Within r²SCAN, FeZn6 in Fm-3m, #225 is found to have a shear modulus μ of 42.9 GPa, a Young's modulus of elasticity of 112 GPa, a Poisson's ratio of 0.30, a crystallographic density D_x of 7.33 g/cm³, a B of 95.2 GPa and a Ranganathan–Ostoja-Starzewski anisotropy index of 1.4.
Within r²SCAN+rVV10, C7H6N6O2 in P-1, #2 is found to have a shear modulus μ of 5.9 GPa, a Young's modulus of elasticity of 16.0 GPa, a Poisson's ratio of 0.35, a crystallographic density D_x of 1.65 g/cm³, a B of 15.5 GPa and a Ranganathan–Ostoja-Starzewski anisotropy index of 4.8.
Within r²SCAN, Sr4GaON3 in Pbca is found to have a shear modulus μ of 40.0 GPa, a Young's modulus of elasticity of 101 GPa, a Poisson's ratio of 0.26, a crystallographic density D_x of 4.98 g/cm³, a B of 69.6 GPa and a Ranganathan–Ostoja-Starzewski anisotropy index of 0.50. In the lab, it shows a density of 4.764 g/cm³ (orthorhombic, single crystal, 150 K, calculated from X-ray cell).
Within r²SCAN, YbPdGa in Pnma is found to have a shear modulus μ of 23.3 GPa, a Young's modulus of elasticity of 64.3 GPa, a Poisson's ratio of 0.38, a crystallographic density D_x of 9.97 g/cm³, a B of 86.8 GPa and a Ranganathan–Ostoja-Starzewski anisotropy index of 0.93.
Within r²SCAN, BaAg2ZrF8 in P2/m, #10 is found to have a shear modulus μ of 13.8 GPa, a Young's modulus of elasticity of 37.3 GPa, a Poisson's ratio of 0.35, a crystallographic density D_x of 5.10 g/cm³, a B of 34.2 GPa and a Ranganathan–Ostoja-Starzewski anisotropy index of 1.9.
Ba2In4GaGe3 in P-4m2, #115 was studied in r²SCAN, where its shear modulus μ equals 10.6 GPa, its Young's modulus of elasticity equals 29.5 GPa, its Poisson's ratio equals 0.39, its crystallographic density D_x equals 6.27 g/cm³, its B equals 46.7 GPa and its Ranganathan–Ostoja-Starzewski anisotropy index equals 27.
Ba5In3Ga2Sn in P-6m2, #187 was studied in r²SCAN, where its shear modulus μ equals 18.9 GPa, its Young's modulus of elasticity equals 47.1 GPa, its Poisson's ratio equals 0.25, its crystallographic density D_x equals 5.67 g/cm³, its B equals 31.1 GPa and its Ranganathan–Ostoja-Starzewski anisotropy index equals 0.12.
Ti6RhGa in Amm2, #38 was studied in r²SCAN, where its shear modulus μ equals 39.5 GPa, its Young's modulus of elasticity equals 108 GPa, its Poisson's ratio equals 0.36, its crystallographic density D_x equals 5.87 g/cm³, its B equals 129 GPa and its Ranganathan–Ostoja-Starzewski anisotropy index equals 0.45.